Computed values

crystal & space group & theory & remark & mixing enthalpy with respect to R$\bar{3}$ NaNbO$_{3}$ and R$\bar{3}$ KNbO$_{3}$ [meV/atom] \\
\hline
potassium sodium niobate (KNaNb$_{2}$O$_{6}$) & R3, No. 146 & GGA-PBEsol & doubtful: it includes the strain energy of another functional's geometry & 11.77 \\